Calculated properties

compound & space group & system & method & remark & result \\
\hline
double perovskite Sr$_{2}$CrSbO$_{6}$ & I4/m & - & r²SCAN + SOC & - & anisotropy constant K -0.019 MJ/m³; anisotropy energy E$_{ani}$ -0.015 meV per magnetic atom \\
Sr$_{2}$AuSn & P4/mmm & 197Au Mössbauer spectroscopy & r²SCAN & - & electric quadrupole splitting at the gold nucleus 0.28 mm/s; principal EFG component V$_{zz}$ at the Au site 2.68 ×10²¹ V/m²; asymmetry parameter of the electric field gradient at Au 0.00 \\
Ti5NbCo6 & Immm & - & r²SCAN + SOC & - & orbital moment μ$_{L}$ of Nb for spins parallel to the c axis -0.016 μ_B; orbital moment per Nb atom (M ∥ a) -0.012 μ_B \\
BaY$_{2}$O$_{4}$ & Pnma & chlorine at the oxygen position (ClO), Wyckoff 4c, x = 0.38, y = 0.25, z = 0.52, in the chemical potential limit that most favors the defect & r²SCAN with HSE06 band edges & further charges may be stable & defect formation enthalpy with the Fermi energy at midgap 0.54 eV \\
ordered Bi$_{2}$Te$_{1.5}$S$_{1.5}$ & R3m & p-type conduction & HSE06 + SOC & - & largest ratio of power factor to scattering time at 300 K 3.0 ×10¹⁰ W/(m K² s); largest ratio of power factor to scattering time at 600 K 10 ×10¹⁰ W/(m K² s); largest ratio of power factor to scattering time at 900 K 19 ×10¹⁰ W/(m K² s) \\
NiPd$_{2}$Au & R$\bar{3}$m & 197Au Mössbauer spectroscopy & r²SCAN & - & electric quadrupole splitting at the gold nucleus 0.74 mm/s; principal EFG component V$_{zz}$ at the Au site 6.94 ×10²¹ V/m²; asymmetry parameter of the electric field gradient at Au 0.00 \\
F-43m CuI(100) on I-42d ZnSnAs2(100), fit 3 & - & - & r²SCAN+rVV10 with HSE06 band edges & not checked against measurements & VBM of CuI relative to ZnSnAs$_{2}$ -0.11 eV; CBM of CuI relative to ZnSnAs$_{2}$ 1.80 eV \\
V$_{5}$Ge$_{3}$C & P6$_{3}$/mcm & - & r²SCAN + SOC & - & anisotropy constant K 0.031 MJ/m³; anisotropy energy E$_{ani}$ 0.011 meV per magnetic atom \\